Relaxed structures from a DFT study of interstitial O near the interface of amorphous Al2O3 on amorphous InGaZn4O7

They can include metastable forms and reference structures, such as a clean host or a free molecule. Learned potentials proposed many of the starting structures, and made any amorphous part.

A periodic cell (Al104Ga22In22O311Zn88, charge +1, net moment 1 μB), relaxed in HSE06:
547
Lattice="11 11 0 -11 11 0 0 0 25.5228" pbc="T T T"
Zn 3.566 4.395 0.02
Al -7.38 12.347 0.016
Al 3.623 12.347 0.027
Zn 3.581 15.384 0.045
O -5.487 14.887 0.146
Zn 0.559 1.345 0.155
O -2.439 7.757 0.157
Zn 0.56 12.346 0.158
O 5.528 14.89 0.165
O -2.427 18.769 0.164
Al -0.307 4.59 0.329
Al -0.309 15.595 0.335
Zn 2.275 17.946 0.315
Zn 2.238 6.975 0.355
Zn -0.482 7.909 0.409
Zn -5.9 8.635 0.356
Zn 5.094 8.648 0.355
Zn -0.469 18.913 0.433
Ga -4.346 11.501 0.451
Ga 6.648 11.504 0.495
O -3.993 9.732 0.552
O 7.01 9.737 0.56
In -3.423 5.825 0.657
In -3.417 16.842 0.651
O -7.792 8.831 0.756
O 3.206 8.845 0.762
O 3.005 5.615 1.411
O -4.984 7.204 1.415
O 6.018 7.217 1.401
Zn -2.377 13.3 1.387
Zn 8.621 13.31 1.401
O 3.009 16.619 1.426
O -7.044 12.861 1.675
O 3.969 12.871 1.683
O -0.56 1.565 1.804
O -0.557 12.569 1.808
O -4.149 12.383 2.045
O -3.214 14.981 2.045
O -3.217 3.992 2.064
O -0.119 4.481 2.113
O 0.888 7.601 2.09
In -3.245 8.452 2.088
In 7.75 8.46 2.097
O 6.875 12.368 2.101
O -0.13 15.487 2.124
O 0.872 18.611 2.115
In -5.271 14.223 2.225
In 5.735 14.206 2.259
Zn -6.53 6.537 2.384
Zn 4.466 6.544 2.351
O -2.326 6.596 2.545
O -2.357 17.589 2.544
Zn 1.381 5.699 2.569
Zn -8.611 8.894 2.583
Zn 2.385 8.898 2.598
Zn 1.371 16.716 2.561
Zn 10.692 10.9 2.743
Zn -0.273 10.905 2.75
O -1.444 9.366 2.904
O -1.455 20.354 2.937
O -9.325 10.679 3.028
O 1.7 10.693 3.025
Ga -7.947 11.969 3.019
Ga 3.075 11.98 3.039
Zn 0.339 2.793 3.148
Zn 0.342 13.796 3.145
O 4.901 4.906 3.276
O 4.877 15.882 3.303
Zn -0.499 7.696 3.52
In -2.04 4.838 3.638
O -7.186 7.936 3.636
O 3.815 7.924 3.617
O -4.033 9.582 3.61
O 6.97 9.597 3.622
In -2.06 15.827 3.622
Zn -0.501 18.703 3.555
Zn -4.737 11.649 3.749
O 2.181 2.436 3.8
O -6.624 11.004 3.842
O 2.187 13.457 3.796
O 4.404 11.039 3.861
Zn 6.314 11.662 3.861
O -5.499 13.574 4.318
O 1.999 5.449 4.435
Zn 5.31 8.948 4.433
O 5.571 13.564 4.359
O 1.968 16.477 4.443
Zn -5.663 8.934 4.456
Ga -2.33 10.026 4.535
In 3.496 3.839 4.593
Ga 8.647 10.012 4.582
In 3.449 14.87 4.638
O -0.779 3.395 4.686
O -0.794 14.378 4.699
Zn -5.216 5.701 4.82
O -0.683 11.155 4.757
O 10.275 11.171 4.754
Zn -5.232 16.755 4.798
O 0.956 8.393 4.858
O 0.919 19.393 4.907
O -0.991 6.308 5.007
O -1.038 17.296 5.007
Zn 2.635 7.304 5.075
Zn -9.96 10.348 5.054
Zn 1.076 10.345 5.075
O -3.255 11.558 5.112
Zn 2.606 18.329 5.072
O -3.391 5.042 5.291
O -3.416 16.012 5.274
O 7.685 11.427 5.355
O -4.659 7.362 5.553
O 6.37 7.38 5.554
In 0.426 4.819 5.719
O -2.066 8.629 5.719
Zn -6.835 11.394 5.724
In 0.395 15.839 5.726
Zn 4.242 11.446 5.754
Zn -1.553 12.617 5.842
O -2.057 19.629 5.766
Ga -2.869 6.882 5.917
Zn 9.419 12.542 5.926
Ga -2.862 17.864 5.897
O 4.644 4.689 6.061
O 4.653 15.653 6.089
O 5.119 9.745 6.19
O -5.74 9.809 6.227
O -8.663 11.141 6.247
O 2.38 11.187 6.232
In 6.452 14.224 6.189
In -4.587 14.279 6.159
In -0.245 7.936 6.554
Zn -4.372 11.183 6.63
In -0.259 18.955 6.627
O 1.806 3.553 6.69
O 1.804 14.578 6.66
O -7.744 7.766 6.846
O 3.251 7.731 6.854
Zn 6.647 10.817 6.913
O -5.794 12.563 6.937
Zn 1.506 1.644 7.043
O 5.37 12.463 7.018
Zn 1.51 12.659 7.029
O -2.915 13.343 7.122
Zn -5.719 8.107 7.164
Zn 5.321 8.146 7.231
O 8.188 13.45 7.151
O 0.591 6.147 7.399
O 0.571 17.155 7.408
Zn -8.317 9.572 7.541
Zn 2.714 9.565 7.476
O -0.308 1.436 7.618
O 0.714 9.364 7.635
O -0.321 12.47 7.578
O -2.196 6.886 7.728
O -2.254 17.907 7.722
O 0.725 20.344 7.72
Zn 4.684 5.154 7.952
Zn 4.714 16.151 7.977
Zn 2.32 6.796 8.244
O -4.747 15.068 8.184
O 6.275 15.065 8.193
Zn 2.322 17.79 8.228
O -3.867 9.28 8.388
O -3.664 10.565 8.365
Ga 1.997 3.815 8.536
O -5.373 6.807 8.541
O 5.61 6.777 8.537
O 6.787 9.669 8.46
Zn -1.322 13.822 8.54
Ga 1.983 14.838 8.513
Zn -1.309 2.828 8.557
Zn 0.049 10.845 8.649
Zn -6.761 12.143 8.565
Zn 4.239 12.175 8.575
Zn 0.03 21.832 8.703
Zn -3.673 5.638 8.85
Zn -4.011 13.414 8.832
Zn 6.99 13.38 8.813
Zn -3.68 16.638 8.839
Zn -0.694 5.634 8.899
O 3.84 10.29 8.911
O -8.435 13.098 8.92
O 2.566 13.124 8.882
O -7.149 10.274 8.955
Zn -0.735 16.701 8.954
O 3.125 5.124 9.112
In 8.338 8.511 9.131
O 3.133 16.123 9.094
O -2.203 15.435 9.319
O 0.425 3.997 9.441
O -2.192 4.456 9.361
In -2.199 8.272 9.419
O 0.417 15.011 9.424
O 9.496 10.12 9.739
O -1.397 10.115 9.811
O 2.359 7.729 9.882
O 5.683 12.408 9.932
O 2.385 18.67 9.89
O -5.349 12.464 9.969
Zn 5.712 10.243 10.092
O -2.451 13.028 10.094
O 8.556 13.037 10.094
O -0.561 7.092 10.231
O -9.816 10.969 10.326
O 1.212 11.012 10.255
O -0.547 18.104 10.273
Zn -5.427 7.35 10.403
Zn 5.538 7.281 10.403
O -3.451 18.085 10.407
O -3.441 7.019 10.484
In -8.21 9.562 10.685
In 2.866 9.619 10.683
Zn -5.57 10.546 10.678
Ga -2.44 11.349 10.823
Ga 8.546 11.369 10.843
In -8.82 12.69 11.006
In 2.184 12.726 10.983
Ga -2.567 3.674 11.126
Ga 1.07 7.288 11.075
Ga -2.562 14.677 11.117
Ga 1.083 18.225 11.078
Zn 3.445 5.154 11.221
O 4.767 8.845 11.242
Zn 3.485 16.127 11.207
O -6.287 8.829 11.311
O -4.379 14.944 11.344
Zn 0.411 4.387 11.406
O -3.819 10.356 11.392
O 7.155 10.395 11.399
Ga 5.411 13.463 11.403
Ga -5.607 13.571 11.415
O 6.615 14.88 11.37
Zn 0.419 15.381 11.389
Zn -0.249 20.942 11.433
Zn -0.108 10.133 11.48
O -7.318 14.223 11.516
O 3.718 14.198 11.49
Zn -2.013 17.952 11.731
O -7.362 11.3 11.762
O 3.497 11.318 11.819
O -1.388 15.929 11.842
O -1.393 4.926 11.886
O -6.036 6.15 11.929
O 4.939 6.154 11.95
Zn -2.1 6.863 11.908
O 1.181 8.834 12.048
O 1.188 19.786 12.044
O 1.677 5.791 12.05
O 1.715 16.748 12.067
O 0.726 2.638 12.156
O -1.268 11.434 12.235
O 9.767 11.407 12.195
O 0.726 13.639 12.163
O -1.619 8.597 12.673
O -1.591 19.644 12.66
Zn -4.56 5.268 12.795
Zn -4.531 16.328 12.792
O -2.526 2.641 12.91
O -2.549 13.666 12.897
Zn -6.271 7.801 13.024
Zn 4.728 7.863 12.988
Zn 7.748 9.583 13.042
Ga -0.809 1.948 13.13
Zn -3.218 9.591 13.072
O 5.636 12.628 13.138
O -5.357 12.651 13.124
Ga -0.822 13.004 13.158
Al -6.856 11.543 13.428
Al 4.129 11.527 13.421
O -2.994 17.242 13.618
O -3.018 6.191 13.674
Zn 0.005 8.57 13.703
Zn 0.019 19.565 13.715
Zn -1.33 16.282 13.8
Zn -1.338 5.242 13.86
O 2.998 7.54 13.886
O 3.001 18.527 13.902
Al 2.008 17.058 14.048
Al 1.998 6.081 14.057
O -4.665 8.316 14.128
O 6.344 8.328 14.111
Ga -3.887 13.444 14.128
Ga 7.12 13.409 14.127
Zn 4.312 14.243 14.107
Zn -6.711 14.273 14.092
Zn 1.537 2.713 14.166
O 2.711 4.442 14.243
O -7.842 12.677 14.201
Zn 1.575 13.676 14.161
O 2.728 15.419 14.246
O 0.224 17.657 14.242
O 0.214 6.666 14.252
O 4.228 9.981 14.344
O 3.195 12.651 14.288
O -4.831 15.08 14.339
O 0.2 1.231 14.425
O -0.433 3.717 14.426
O -6.776 10 14.351
O 0.201 12.239 14.424
O -0.477 14.721 14.402
O 6.181 15.052 14.357
O -3.8 10.638 14.623
O 7.212 10.641 14.623
O 1.229 9.625 14.842
O 1.238 20.625 14.846
Al -3.446 7.311 15.011
Al -8.146 8.92 14.959
Al 2.85 8.924 14.955
Al -3.431 18.317 14.982
Al -5.216 9.757 15.273
Al 5.791 9.762 15.265
Al -10.633 10.996 15.573
Al 0.362 10.998 15.568
O -3.205 12.891 15.769
O 7.804 12.885 15.778
O -1.956 18.821 15.849
O -1.965 7.821 15.862
O 4.336 5.682 16.02
O 1.815 6.01 16.006
O -1.295 10.419 15.96
O 9.714 10.416 15.97
Al -2.881 11.184 15.992
Al 8.127 11.177 15.995
O 4.341 16.682 16.02
O 1.82 16.999 15.998
Al -0.229 3.775 16.145
Al 0.182 6.712 16.076
Al -0.241 14.77 16.12
Al -5.11 15.781 16.063
Al 5.889 15.765 16.077
Al 0.189 17.704 16.069
Al 2.954 4.436 16.163
O -6.423 14.227 16.155
O 4.585 14.237 16.178
Al 2.957 15.43 16.16
O -4.199 17.378 16.23
O 1.501 3.251 16.28
O -4.2 6.367 16.259
O 1.489 14.249 16.267
O -0.904 5.418 16.599
O -7.817 8.414 16.599
O 3.175 8.416 16.596
O -5.673 11.16 16.567
O 5.327 11.158 16.565
O -0.898 16.414 16.591
O -4.627 8.898 16.712
O 6.372 8.901 16.706
O -3.605 4.15 16.987
Al -1.276 8.967 16.978
O -3.606 15.158 16.974
Al -1.27 19.958 16.977
O 0.325 8.194 17.078
O -10.088 11.538 17.069
O 0.901 11.536 17.069
Al -6.16 12.78 17.129
Al 4.837 12.775 17.128
O 0.331 19.186 17.073
O -1.15 2.871 17.264
O -1.157 13.873 17.252
Al 3.504 6.489 17.416
Al 3.506 17.483 17.416
Al 1.612 12.994 17.542
Al -3.04 13.539 17.532
Al 7.96 13.53 17.537
Al -2.452 16.363 17.546
Al 1.617 1.996 17.553
Al -2.461 5.363 17.556
O -3.265 11.019 17.733
O 7.735 11.014 17.737
Al -4.587 7.455 17.812
Al 6.416 7.457 17.797
Al 1.918 8.653 17.84
Al 1.921 19.647 17.84
O 3.066 4.727 17.943
O 3.063 15.723 17.941
Al -4.915 10.245 17.988
Al 6.082 10.244 17.984
O -7.715 12.529 17.953
O 3.28 12.529 17.951
O -4.834 13.346 18.21
O 6.165 13.336 18.215
O -5.986 6.557 18.447
O 5.019 6.558 18.438
O -3.225 6.596 18.581
O 2.415 7.196 18.63
O -3.221 17.597 18.563
O 2.413 18.189 18.629
O -1.522 9.434 18.674
O -1.518 20.432 18.671
O -8.781 10.031 18.844
O 2.216 10.037 18.846
O 1.09 2.942 18.939
O 1.087 13.94 18.931
Al -0.809 3.072 19.115
O -1.837 4.575 19.106
O -5.021 8.819 19.082
O 5.979 8.819 19.079
O -2.216 12.903 19.097
O 8.782 12.898 19.101
Al -0.807 14.075 19.11
O -1.836 15.576 19.099
Al -2.058 11.143 19.244
Al 8.939 11.138 19.244
O -5.908 11.136 19.327
O 5.088 11.132 19.327
Al -7.669 11.332 19.256
Al 3.328 11.338 19.258
Al 2.509 4.187 19.499
Al 2.505 15.18 19.494
Al -5.259 14.103 19.726
Al 5.737 14.098 19.727
O -4.553 4.69 20.061
O 1.135 5.297 20.074
Al -5.813 5.928 20.086
Al 5.189 5.935 20.081
O 0.73 8.414 20.147
Al -0.996 8.505 20.064
O -7.054 14.111 20.108
O 3.941 14.107 20.112
O -4.55 15.697 20.056
O 1.136 16.29 20.075
O 0.73 19.411 20.148
Al -0.995 19.508 20.065
Al -2.821 5.627 20.159
Al -2.821 16.63 20.151
Al 2.026 6.961 20.336
O -0.326 11.256 20.26
O 10.673 11.253 20.262
Al 2.027 17.953 20.336
Al -9.822 10.144 20.423
Al 1.178 10.148 20.424
O -1.664 6.997 20.467
O -1.672 18.002 20.462
O 3.57 5.579 20.637
Al -5.958 8.639 20.571
Al 5.043 8.644 20.57
O -3.245 10.805 20.555
O 7.755 10.803 20.558
O 3.567 16.576 20.643
O -8.557 11.419 20.788
O 2.444 11.424 20.792
O -0.474 3.029 20.949
Al -4.892 11.346 20.864
Al 6.106 11.345 20.862
O -0.469 14.031 20.948
O -7.686 8.329 20.974
O 3.316 8.333 20.976
O -5.093 13.071 21.148
O -5.147 7.154 21.191
O 5.856 7.159 21.189
O 5.903 13.067 21.15
Al 0.566 4.363 21.421
Al 0.569 15.362 21.428
O -1.476 9.189 21.643
O -1.478 20.189 21.645
Al -0.255 1.426 21.668
O -5.705 9.986 21.654
O 5.296 9.989 21.657
Al -0.249 12.427 21.666
Al -6.741 13.633 21.845
Al 4.261 13.632 21.851
O 2.184 3.764 22.036
O -2.628 5.551 22.026
O -2.626 16.554 22.021
O 1.837 6.642 22.137
O 2.185 14.767 22.051
O 1.835 17.637 22.138
Al -1.97 7.298 22.188
Al -2.59 10.486 22.221
Al 8.409 10.488 22.225
Al -1.973 18.302 22.185
O -10.054 10.078 22.359
O 0.945 10.083 22.358
Al 3.283 5.337 22.502
O -1.762 12.126 22.511
O 9.235 12.129 22.521
Al 3.283 16.336 22.51
Al -8.653 11.322 22.576
Al 2.349 11.323 22.581
Al -8.021 8.066 22.739
Al 2.983 8.067 22.744
O -7.043 12.149 22.764
O 3.958 12.151 22.776
O -6.286 15.083 22.814
O 4.714 15.081 22.822
O 1.066 1.618 22.932
O 1.067 12.621 22.939
O -0.214 4.82 22.958
O -3.367 7.935 22.999
O 7.634 7.939 23.005
O -4.161 11.326 22.981
O 6.839 11.324 22.989
O -0.214 15.822 22.963
Al -5.024 7.215 23.078
Al 5.978 7.22 23.079
O -6.788 6.827 23.162
O 4.215 6.825 23.16
Al -2.042 4.587 23.34
O -0.562 7.496 23.27
Al -2.043 15.595 23.339
O -0.566 18.495 23.269
Al -0.383 9.311 23.363
Al -5.936 10.562 23.372
Al 5.07 10.566 23.379
O -3.44 14.388 23.392
O 7.559 14.383 23.397
Al -0.383 20.309 23.367
O -7.743 9.846 23.475
O 3.257 9.848 23.478
Al -3.098 12.668 23.522
Al 7.899 12.662 23.54
Al 0.821 6.359 23.646
Al 0.813 17.36 23.646
Al 1.644 3.272 23.759
Al 1.649 14.275 23.771
O -2.034 9.947 23.885
O 8.969 9.951 23.889
Al -4.954 15.224 23.989
Al 6.047 15.22 23.998
O 2.277 5.093 24.078
O -5.244 8.867 24.075
O 5.757 8.872 24.078
O 2.284 16.1 24.094
O -4.461 5.881 24.211
O 1.939 7.872 24.211
O -4.456 16.883 24.208
O 1.934 18.875 24.205
Al -3.298 8.888 24.538
Al 7.705 8.895 24.545
O -7.991 13.736 24.751
O 3.014 13.739 24.764
Al -8.88 9.571 24.991
Al 2.121 9.573 24.992
O 0.392 3.172 25.084
O -1.921 4.743 25.121
O 0.3 9.541 25.075
O -5.954 11.41 25.061
O 5.051 11.41 25.078
O 0.395 14.178 25.094
O -1.918 15.752 25.119
O 0.3 20.541 25.079
O -2.965 12.473 25.242
O 8.016 12.479 25.264
O 0.347 6.158 25.415
O 0.354 17.162 25.425
O -8.822 11.317 25.496
O 2.178 11.321 25.494
